DFT results

Pb3SeTe2 (space group Immm, no. 71), using the Ba3SeTe2 cell parameters by DFT-HSE06 → lowest optical phonon at the zone centre (negative if imaginary) -84.61 cm⁻¹